When Cr3Co2SiC (Fd-3m) is calculated with r2SCAN, the shear modulus of elasticity is 144 GPa and the E is 366 GPa.
We ran r2SCAN on orthorhombic PtSi and found that its shear modulus of elasticity is 77 GPa and its E is 202 GPa.
When LuYMgSnO₆ (P2₁, #4) is calculated with r2SCAN, the shear modulus of elasticity is 81 GPa and the E is 208 GPa.
When LiYCo₂Al₂ (Imm2, #44) is calculated with r2SCAN, the shear modulus of elasticity is 44 GPa and the E is 112 GPa.
When KSr₂Ti₂OsO₉ (P4mm, #99) is calculated with r2SCAN+U, the shear modulus of elasticity is 103 GPa and the E is 259 GPa.
We ran r2SCAN on Ge3MoO9 (P1) and found that its shear modulus of elasticity is 49 GPa and its E is 121 GPa.
We ran r2SCAN on AgGe₄As₃ (P4̄3m, #215) and found that its shear modulus of elasticity is 11 GPa and its E is 31 GPa.
We ran r2SCAN on MgReN3 (Cmme) and found that its shear modulus of elasticity is 24 GPa and its E is 66 GPa.
When W₇Ge (Im3̄m, #229) is calculated with r2SCAN, the shear modulus of elasticity is 83 GPa and the E is 227 GPa.
When TiNb3O6 (R-3) is calculated with r2SCAN+U+rVV10, the shear modulus of elasticity is 79 GPa and the E is 205 GPa.
We ran r2SCAN on CaIn₂Te₄ (P4/nbm, #125) and found that its shear modulus of elasticity is 12 GPa and its E is 30 GPa.
We ran r2SCAN on Mn₂TiO₆ (Pc, #7) and found that its shear modulus of elasticity is 127 GPa and its E is 323 GPa.
When Cr₅HfNb₆Se₁₈ (P3̄1m, #162) is calculated with r2SCAN, the shear modulus of elasticity is 47 GPa and the E is 115 GPa.
We ran r2SCAN on LaCoC (P4/mmm, #123) and found that its shear modulus of elasticity is 50 GPa and its E is 130 GPa.
We ran r2SCAN+U on Ni₆V₂O₁₁ (P3̄, #147) and found that its shear modulus of elasticity is 34 GPa and its E is 82 GPa.
We ran r2SCAN+U on RbTlFeCrVO₅(PO₄) (Pnma, #62) and found that its shear modulus of elasticity is 20 GPa and its E is 52 GPa.
When PuCmFe₄ (F4̄3m, #216) is calculated with r2SCAN, the shear modulus of elasticity is 21 GPa and the E is 60 GPa.
We ran r2SCAN on FeNi2 (Immm) and found that its shear modulus of elasticity is 85 GPa and its E is 225 GPa.
When AgNbN₂ (R3̄m, #166) is calculated with r2SCAN, the shear modulus of elasticity is 57 GPa and the E is 156 GPa.
When Cu₈Fe₂O₇ (C2, #5) is calculated with r2SCAN+U, the shear modulus of elasticity is 15 GPa and the E is 40 GPa.
We ran r2SCAN+U on SrCa3Cr4O8 (Pmm2) and found that its shear modulus of elasticity is 58 GPa and its E is 148 GPa.
We ran PBEsol on Li₆Ni₂CuN₃ (R3̄, #148) and found that its shear modulus of elasticity is 44 GPa and its E is 111 GPa.
We ran r2SCAN on Mn3C (Pnma) and found that its shear modulus of elasticity is 87 GPa and its E is 208 GPa.
When Re₃B (R3̄c, #167) is calculated with r2SCAN, the shear modulus of elasticity is 164 GPa and the E is 427 GPa.